DFT results

Compound	Symmetry	Case	Theory	Remark	Result
zinc-blende CdTe	F-43m	Se on Te's site	r²SCAN+rVV10 with HSE06 band edges	-	single stable charge state of the dopant 0.00 e
N migration at Rh(100) (toward the bulk)	-	N coverage 10.4 nm⁻² (6 per cell), least strongly bound atom, lowest-energy subsurface site at depth ≤ 2.15 Å → lowest-energy site at depth 2.15–4.3 Å, others stay on the surface	RPBE + harmonic transition-state theory on rescaled rev-vdW-DF2 geometries and vibrations	not checked against measurements; a whole plane shifted sideways, so it may depend on the slab's size; metastable, as a structure with one of the layer's atoms under the surface lies lower	log10 k (k in s⁻¹) at 200 °C 4.8; log10 k (k in s⁻¹) at 300 °C 6.2; log10 k (k in s⁻¹) at 400 °C 7.3
8-formula-unit perovskite BaTiO$_3$ cell containing 1 Bi and 1 Li in place of Ba atoms	-	lowest-energy configuration found, zero stress, space group P4mm, pseudocubic axes with a ≤ b ≤ c	DFT (PBEsol)	not checked against measurements; the cell is polar, so this may be a frozen ferroelectric's response; includes local shifts around the defects	ionic dipole moment per unit volume from formal charges 41.6 μC/cm²
wurtzite Al$_{0.86}$Sc$_{0.14}$N(0001) slab between two MoSi$_2$(110) contacts held at equal potential	-	8 cation planes thick, ordered alloy with zigzag chains of the rarer cation, tetragonal MoSi2 strained to fit the film, abrupt single-domain model	PBEsol on r²SCAN+rVV10 geometries	the same calculation in HSE06 missed its lab check; the electrode is strained by up to 7.5%; an electrode reconstructed	Schottky barrier for electrons Φ$_{Bn}$ (P away from the contact) 1.50 eV; electron injection barrier at the electrode to which the polarization points 1.75 eV; p-type SBH (polarization away from the interface) 1.98 eV; p-type SBH (polarization into the interface) 1.73 eV
SiO$_2$(101) (α-cristobalite, 4.9 single silanols/nm²)	-	loss peak (mostly the antisymmetric C-H stretch of CH3 bonded to N; the higher in wavenumber of 2 such) in the infrared difference spectrum (after less before, reacting groups only, field normal to the surface, 20 cm-1 line width) of the step O-Hf(C5H5)(NMe2)(OH)* + H2O → O-Hf(C5H5)(OH)2* + HNMe2 (earlier: HfCp(NMe2)3 binds at O-H and loses NMe2 as HNMe2, then H2O replaces the grafted group's NMe2 with OH, releasing HNMe2), 1.6 nm² supercell	r²SCAN+rVV10	such values missed their lab check in r2SCAN+rVV10; the product may have lower forms	ν̃_harm 3084 cm^-1
a-In-Zn-O (cation ratio In:Zn = 5:1)	-	In atom (bonded to 4 O; 2.97 Å from the defect) at an O vacancy (charge +2; the missing O was bonded to 3 In; nearest metals In at 1.9 Å, In at 2.1 Å, In at 3.0 Å, In at 3.6 Å and In at 3.7 Å)	LAK on r²SCAN geometries	such values missed their lab check, which had only other elements; a learned potential made the glass; includes a lasting rearrangement of the glass	¹¹⁵In quadrupole coupling C_Q (eQV_zz/h) -184 MHz
monoclinic HfO$_2$	-	La–N defect pair (La$_{\mathrm{Hf}}$–N$_{\mathrm{O}}$), charge -1, spin 1/2, on the O site with 4 Hf at a mean 2.20 Å, about C1 symmetry, nucleus: Hf with 6 O at 2.05 to 2.24 Å and 1 N at 2.24 Å, 2.24 Å from the atom with the most spin	r²SCAN on HSE06 geometries	this charge is never the stable one; the isotropic part lacks core polarization	isotropic hyperfine coupling constant of ¹⁷⁷Hf -19.7 MHz; axial part (A∥ − A$_{iso}$)/2 of the ¹⁷⁷Hf hyperfine tensor -1.03 MHz
V_N + 2F defect close to the interface of Si$_3$N$_4$ on the polar faces of GaN	-	depth 1.2 Å in a-Si$_3$N$_4$ from interface 1 with the Ga face (0001) of GaN	HSE06 hybrid DFT	one site in one model; not checked against measurements	binding energy (positive if bound) relative to 2 separate atoms of interstitial F 4.7 Å into the amorphous Si3N4 (Fermi level at the VBM of GaN) 6.17 eV; binding energy (positive if bound) relative to 2 separate atoms of interstitial F 4.7 Å into the amorphous Si3N4 (Fermi level at mid-gap of GaN) 4.68 eV; binding energy (positive if bound) relative to 2 separate atoms of interstitial F 4.7 Å into the amorphous Si3N4 (Fermi level at the CBM of GaN) 0.65 eV
nitrided SiO2 on 4H-SiC(11-20)	-	Si atom (bonded to 1 O at 1.61 Å, 2 N at 1.72 to 1.87 Å and 1 C at 1.86 Å; 2.0 Å from the defect's centre; 0.7 Å into the 4H-SiC from the interface) at interstitial H (charge +1; 1.9 Å into the 4H-SiC from the interface) in a stack	HSE06 ΔSCF	atoms' shifts narrowly missed their lab check; one small model of the interface; the frozen core made Si's shifts 12% too large in test molecules	ΔBE(Si 2p) vs. the interior average of defect-free 4H-SiC 2.38 eV
Ge(111), with one F on each top Ge atom	-	etch step (*Ge)2GeF2 + F(g) → (*Ge)GeF3 + *Ge• (F• breaking the Ge-Ge back bond; once the site has reacted with 1 F2), 1.25 nm² cell	r²SCAN+rVV10	an adsorbed atom starts beneath the surface; its electronic state is in doubt	product-state length of the new Ge-F bond 1.73 angstrom
anatase-phase TiO$_2$/ZrO$_2$ superlattice with (100) interfaces	-	alternating 3 and 1 cation layers, stress-free, SG P21/m, directions along the undistorted anatase axes	DFT-LDA	the same calculation in r2SCAN+rVV10 missed its lab check	soft-mode frequency ω$_s$ in the a direction 119 cm^-1; soft-mode frequency (E ∥ b) 49 cm^-1; frequency of the c-polarised soft phonon 293 cm^-1; soft-mode share of the a-axis lattice permittivity 0.63; soft-mode fraction of the ionic dielectric constant along b 0.10; relative weight of the soft mode in the phonon part of the permittivity (E ∥ c) 0.49
SiCl$_3$F* → SiCl$_2$F* + Cl* on Si-terminated HfSi(210) (b < c < a)	-	-	optB88-vdW//rev-vdW-DF2	not checked against measurements	reaction energy with each species adsorbed separately -2.16 eV